| crystal | symmetry | case | method | remark | result |
|---|---|---|---|---|---|
| zincblende SiGe | - | nearest-neighbor Sb$_{Si}$–V$_{Si}$ pair, ordered-alloy cell, N↑ − N↓ equivalent to 2 μB with defect charge -1 and 1 μB with defect charge -2 | DD-r2SCAN | the same atoms are lower as another defect; the spin is unsure; it has rearranged away from the named sites; such values missed their lab check | classical (Franck-Condon) emission energy for radiative electron capture at charge -1 0.12 eV; vertical photoionization energy for hole emission from charge state -1 0.98 eV |
| amorphous ternary oxide containing indium and zinc in a mole ratio of 5 to 1 | - | O atom (bonded to 3 In and 1 Zn; 3.72 Å from the defect) at an O vacancy with one H 2.1 Å away (charge -1; as H on metal; the missing O was bonded to 3 In; the metals nearest to the vacant site are In at 1.7 Å, In at 1.8 Å, In at 2.2 Å, In at 3.6 Å and In at 3.9 Å) | r2SCAN | such values missed their lab check; a learned potential made the glass; the structure isn't a minimum in HSE06; metals trap two of the electrons, and in HSE06 such forms are almost never as stable as charge +1; the sign means little, as η is near 1 | ¹⁷O quadrupolar coupling constant C_Q -1.93 MHz; quadrupole asymmetry parameter η 0.92 |
| initially clean Mo(110) surface with H at a coverage of 3.6 × 10¹⁴ cm⁻² | - | recoil ejection of H from the surface, outermost H atom with 3 H-Mo bonds to the surface, 3.306 eV recoil along the outward surface normal, 0.84 nm² cell, 0 K, single trajectory | r2SCAN molecular dynamics | - | outward normal displacement of H at t = 2.19 fs 0.54 Å; outward normal displacement of H at t = 4.71 fs 1.07 Å; outward normal displacement of H at t = 7.39 fs 1.50 Å; outward normal displacement of H at t = 11.99 fs 2.02 Å; outward normal displacement of H at t = 18.72 fs 2.53 Å |
| Cu_4/GaAs(110) (clean surface) | - | minimum-energy configuration found, non-reacted with the surface | r2SCAN+rVV10 | this method missed its lab check; an atom lies within the surface; includes a change of depth between the clusters; rests on an intact structure that is metastable against reacting with the surface | splitting energy into 2-atom + 2-atom adsorbed clusters 0.46 eV |
| wurtzite GaN alloyed with Be and Ge at 4.17% and 4.17% of the cation sites, respectively | - | cell and ions relaxed to zero stress, one Ga$_{44}$Be$_{2}$Ge$_{2}$N$_{48}$ SQS cell, single ferroelectric domain | PBEsol | not checked against measurements | C11 346 GPa; C12 126 GPa; C13 91 GPa; C33 382 GPa; C44 93 GPa |
| gas-phase abstraction Ru(cod)(CO)3 + O → Ru(cyclo[CH2CH2CHCHCH2CHCHCH])(CO)3 + OH | - | cod: 1,5-cyclooctadiene | ωB97M-V//ωB97X-D3(BJ) | this method missed its lab check on transition metals' reaction enthalpies | molar reaction enthalpy Δ$_{r}$H at T = 298 K -77.0 kJ/mol; reaction free energy ΔG at 100 °C and 1 bar -88.8 kJ/mol; reaction free energy ΔG at 200 °C and 1 bar -92.0 kJ/mol; reaction free energy ΔG at 300 °C and 1 bar -95.4 kJ/mol; reaction free energy ΔG at 400 °C and 1 bar -98.7 kJ/mol |
| cubic ZrN | Fm$\bar{3}$m | random substitution of zirconium by ruthenium, 12.0 defects per 100 lattice sites, i.e. 24% of the Zr sublattice | r2SCAN on PBEsol geometries | - | N(E$_{F}$) 0.25 states/(eV atom) |
| Ge | Fd$\bar{3}$m | ordered alloy with gallium at a site fraction x = 1/16 on the germanium sublattice, cell formula Ge$_{15}$Ga, SG R3m, charge 0 | PBEsol | - | average lattice constant a (per host unit cell) 5.675 Å |
| amorphous LaAlO3 | - | reaction La-O + CH3OH → La-OCH3 + H-O of one molecule with one La-O bond, at one 2.64 Å bond picked as typical, with the attacked La bonded to 7 O, and the leaving O to 2 Al and 1 La at angles of 92° and 113° to the bond, in the product | r2SCAN+rVV10 | a learned potential made the glass; other bonds change too; the attacked bond doesn't fully break | distance between the attacked La and the leaving O 3.09 Å; distance of the molecule's oxygen atom from the attacked lanthanum atom 2.42 Å; distance d(O–H) between the molecule's O and the H being transferred 1.97 Å; d(O_leaving–H_transferred) 0.98 Å |
| bare W(110) | - | ordered monolayer of the sulfonic acid C18H38O3S (R-SO3H → RSO3* + ½ H2, R = octadecyl), 3.54 molecules per nm², 1 per cell | BEEF-vdW on rev-vdW-DF2 geometries | this kind of calculation missed its lab check; such changes were mostly too negative | work function change upon coating -2.97 eV |
| monoclinic InGaZnO$_{4}$ | P2/m | nearest-neighbor N$_{O}$–Zn$_{Ga}$ pair, ordered cation arrangement, at the O site with 2 Ga and 2 Zn nearest neighbours, mean distance 1.99 Å, net magnetization 2 μB in charge state +2 and 1 μB in charge state +1, metastable structure in charge state +2 | DD-r2SCAN + one-dimensional multiphonon theory with HSE06 coupling | one charge is never the lowest (negative U); other routes probably dominate; such values missed their lab check badly, and real capture can be far faster | σ$_{n}$(T = 300 K) for direct multiphonon capture of an electron at a defect of charge +2 2.2e-16 cm² |
| amorphous In-Ga-Zn oxide (In:Ga:Zn = 2:3:1) | - | O atom (neighbours Ga at 1.81 Å (which has 4 O), Ga at 1.85 Å (3 O), In at 2.24 Å (6 O); 3.26 Å from the defect) at an O vacancy (charge 0; the missing O was bonded to 1 In and 2 Ga; nearest metals Ga at 1.7 Å, Ga at 1.8 Å, In at 2.6 Å, In at 3.2 Å and Zn at 3.5 Å) | LAK on r2SCAN geometries | such values missed their lab check; a learned potential made the glass | ¹⁷O quadrupolar coupling constant C_Q 5.31 MHz; quadrupole asymmetry parameter η 0.45 |
| amorphous-phase La$_{2}$O$_{3}$ | - | reaction La-O + NH3 → La-NH2 + H-O of one molecule with one La-O bond, for one 2.55 Å bond chosen for a low-energy transition state, attacked La bonded to 6 O, leaving O bonded to 4 La at 89°, 94° and 122° to that bond | r2SCAN on r2SCAN+rVV10 geometries | barely checked against measurements; a learned potential made the glass; other bonds change too; probably about 0.2 eV too low, to judge by coupled cluster on molecules; the search is unsure in glasses with a metal; the attacked bond doesn't fully break | energy of the activated complex relative to the free gas and the bare glass 0.25 eV |
| O on N's site with added H near the interface of Al2O3 on Al0.25Ga0.75N(0001) | - | depth 3.6 Å in the Al$_{0.25}$Ga$_{0.75}$N, Ga-polar (0001) face against Al$_{2}$O$_{3}$, interface 1 | r2SCAN | one site in one model; this method missed its lab check | N-H bond distance, charge state +2 1.011 Å; harmonic N-H stretch wavenumber, charge state +2 3533 cm⁻¹; N-H stretch wavenumber with anharmonic correction, charge +2 3393 cm⁻¹; harmonic ν(N-D) at q = +2 2581 cm⁻¹; anharmonic N-D LVM wavenumber, q = +2 2506 cm⁻¹ |
| clean Ge(001)-2×1 | - | neutral Se atom on Ge's site, 1.28 nm² cell | rev-vdW-DF2//r2SCAN+rVV10 | r2SCAN+rVV10 missed its lab check; includes a rearrangement of the surface; may include the trapping of the dopant's carrier; the dopant has lost some of that site's bonds | fourth-layer segregation energy under a dimer row, referenced to the ninth layer, negative if favourable -0.93 eV |
| reaction Hf(MeCp)(CH3)* → Hf(MeCp)* + CH3* on Hf/N-terminated HfN(100) | - | - | RPBE//rev-vdW-DF2 | this method puts whole depositions too far uphill | reaction energy with each species adsorbed separately 0.25 eV |
| GeO$_{2}$/Ge(001) | - | Ge dangling bond (backed by three O) (charge 0; spin moment 1 μB; 3.6 Å into the amorphous GeO2 from the interface; nearest its centre are Ge at 0.0 Å, O at 1.7 Å and O at 1.8 Å) in a stack | PBEsol on HSE06 geometries | atoms' shifts narrowly missed their lab check; one small model of the interface | mean defect-induced chemical shift of the oxygen 1s binding energy (initial state, 2 atoms at 4.0 Å from the defect centre) 0.01 eV |
| α-cristobalite SiO$_{2}$(101) slab terminated by 2.4 Me3SiO and 2.4 OH groups per nm² of surface | - | C atom (in a molecule with no bond to the surface; bonded to H, C and N; 0.2 Å above the adsorbate-free surface's top heavy atom) of intact adsorbed imidazole, surface coverage 0.61 nm⁻² | r2SCAN on r2SCAN+rVV10 geometries | one of several forms of this termination | ground-state Bader charge of C 0.54 e; Bader charge on C in the core-hole state, including the charge of the hole -0.76 e; change in adsorbate Bader electron population from the ground state to the core-hole state (overestimates electron transfer) 0.09 |
| InP | F-43m | Ni on In's site at the In core of the perfect 60° dislocation, Burgers vector 1/2⟨110⟩, line along ⟨110⟩, glide plane (111), core structure: glide set, with a 5/7 ring and a single period, one defect per 16.7 Å of line | r2SCAN | this method missed its lab check in Si | dislocation binding energy with the Fermi level at the middle of the band gap, positive if attractive, defect charge -1 in the bulk and 0 at the dislocation core 0.74 eV; segregation energy to the dislocation for charge state 0, sign chosen so that positive means attraction 0.85 eV; segregation energy to the dislocation for charge state -1, sign chosen so that positive means attraction 0.59 eV |
| alpha-Al2O3 | R-3c | C on O's site next to C on O's site, charge -1, spin 1/2, about C1 symmetry | PBEsol on HSE06 geometries | - | total spin-up minus spin-down population of the Al atoms 0.19 electrons; total spin-up minus spin-down population of the C atoms 0.67 electrons; total spin-up minus spin-down population of the O atoms 0.15 electrons |
| amorphous-phase MgAl$_{2}$O$_{4}$ | - | one triplet O2 molecule, at one cell's bottleneck, in a ring of 4 Al, 1 Mg and 5 O atoms, centred 1.93 Å from the nearest atom of the undisturbed glass, closest contact O to Al 2.22 Å | rev-vdW-DF2 on r2SCAN+rVV10 geometries | not checked against measurements; a learned potential made the glass; bonds of the glass change; the search can miss sites where the gas takes an electron or reacts; for the intact gas, which may also react with the glass; the gas is partly an ion, which semilocal DFT favours; some of the gas's spin passes to the glass; one of the path's saddles is unconfirmed, so the barrier may be too low; a lower path may be missing | activation energy for permeation, from the gas phase to the top of the easiest path through the glass 4.58 eV; overall diffusion barrier along the optimal minimum-energy path (MEP) through the glass, referenced to the lowest-energy site 3.36 eV |
| Ir(CH$_{2}$CHCH$_{2}$)$_{3}$* → Ir(CH$_{2}$CHCH$_{2}$)$_{2}$(CH$_{2}$CHCH)* + H* on Ir(111) precovered with 3.1 CH$_{2}$CHCH$_{2}$/nm² | - | supercell area of 1.61 nm² | optB88-vdW//rev-vdW-DF2 | the same calculation in rev-vdW-DF2 missed its lab check on clean surfaces' barriers; the barrier may be far too high, as the path may not begin at the reactant's lowest pose; the clean surface was searched harder than the layer; it binds differently on the clean surface | coverage-induced shift of the transition-state energy from its clean-surface value, both relative to the gas phase 0.86 eV |
| Ag | Fm-3m | vanadium (V, which isn't a vacancy) on Ag's site next to a vacancy of Ag, in the lowest form on its migration path | PBEsol | a rival form or path lies close; this method missed its lab check | principal value of the isotropic elastic dipole tensor, P (positive = expansive) -4.7 eV |
| orthorhombic Ni$_{2}$Si | Pnma | Ti$_{i}$ defect | PBEsol on r2SCAN geometries | not checked against measurements; it pushes an atom of Ni off its site | solution energy of Ti relative to bulk Ti 3.07 eV |